DFT results

We ran PBE0@PBE on rhombohedral MgCdGeSiO6 (space group R3) (biaxially strained by +1.5% in the (0001) plane) and found that its computed smallest direct gap is 5.563 eV.
When orthorhombic yttrium niobate (YNbO4) (space group Cmmm) is calculated with HSE06@PBE, the computed smallest direct gap is 4.386 eV. Measurements on YNbO4 (C2/c) find a band gap of 4.1 eV.
We ran GGA-PBE on orthorhombic HfZr3O8 (space group Pmm2) (biaxially strained by -1% in the (001) plane) and found that its computed smallest direct gap is 4.249 eV.
When orthorhombic KScTi2O6 (space group Amm2) (keeping the KScZr2O6 lattice) is calculated with PW91, the computed smallest direct gap is 2.790 eV.